DFT results

tetragonal Na4Ag (I41/a) by r2SCAN -> mean atoms-in-molecules (AIM) charge on Na 0.62 e, mean atoms-in-molecules (AIM) charge on Ag -1.96 e
orthorhombic CaAgSb (Pnma) by r2SCAN -> mean atoms-in-molecules (AIM) charge on Ca 1.41 e, mean atoms-in-molecules (AIM) charge on Ag -0.25 e, mean atoms-in-molecules (AIM) charge on Sb -1.16 e
tetragonal Zr2AuIn (P4/mmm) by r2SCAN -> mean atoms-in-molecules (AIM) charge on Zr 1.16 e, mean atoms-in-molecules (AIM) charge on Au -1.43 e, mean atoms-in-molecules (AIM) charge on In -0.89 e
Sr2MgPd2 (C2/m) by r2SCAN -> mean atoms-in-molecules (AIM) charge on Sr 1.27 e, mean atoms-in-molecules (AIM) charge on Mg 1.31 e, mean atoms-in-molecules (AIM) charge on Pd -1.93 e
YMn2AsN (Cmcm) by r2SCAN -> mean atoms-in-molecules (AIM) charge on Y 1.86 e, mean atoms-in-molecules (AIM) charge on Mn 0.68 e, mean atoms-in-molecules (AIM) charge on As -1.44 e, mean atoms-in-molecules (AIM) charge on N -1.78 e
orthorhombic BiInS3 (Ama2) by r2SCAN+rVV10 -> mean atoms-in-molecules (AIM) charge on Bi 1.33 e, mean atoms-in-molecules (AIM) charge on In 1.36 e, mean atoms-in-molecules (AIM) charge on S -0.90 e
monoclinic TlPbHgCl5 (C2/c) by r2SCAN+rVV10 -> mean atoms-in-molecules (AIM) charge on Tl 0.78 e, mean atoms-in-molecules (AIM) charge on Pb 1.34 e, mean atoms-in-molecules (AIM) charge on Hg 0.90 e, mean atoms-in-molecules (AIM) charge on Cl -0.61 e
GeSeBr2 (Pnna) by r2SCAN+rVV10 -> mean atoms-in-molecules (AIM) charge on Ge 1.27 e, mean atoms-in-molecules (AIM) charge on Se -0.45 e, mean atoms-in-molecules (AIM) charge on Br -0.41 e
monoclinic Ti2Pt2SnGe (Pm) by r2SCAN -> mean atoms-in-molecules (AIM) charge on Ti 1.56 e, mean atoms-in-molecules (AIM) charge on Pt -1.77 e, mean atoms-in-molecules (AIM) charge on Sn 0.33 e, mean atoms-in-molecules (AIM) charge on Ge 0.08 e
orthorhombic Sc6Ni5Pt (Cmmm) by r2SCAN -> mean atoms-in-molecules (AIM) charge on Sc 1.52 e, mean atoms-in-molecules (AIM) charge on Ni -1.41 e, mean atoms-in-molecules (AIM) charge on Pt -2.07 e
monoclinic Cu2AuF6 (C2/c) by r2SCAN+U -> mean atoms-in-molecules (AIM) charge on Cu 1.39 e, mean atoms-in-molecules (AIM) charge on Au 1.24 e, mean atoms-in-molecules (AIM) charge on F -0.67 e
rhombohedral Mn4SnS8 (R-3m) by r2SCAN -> mean atoms-in-molecules (AIM) charge on Mn 1.34 e, mean atoms-in-molecules (AIM) charge on Sn 1.35 e, mean atoms-in-molecules (AIM) charge on S -0.84 e